DFT results

Compound & Space group & Method & Result \\
\hline
TaNbP2 & Pm & PET-OMAD-S (machine-learned potential) & V/N 14.9 Å^3/atom \\
MgPt$_5$Ga & P4/mmm & r²SCAN & a-axis lattice constant 3.917 Å; c 7.257 Å \\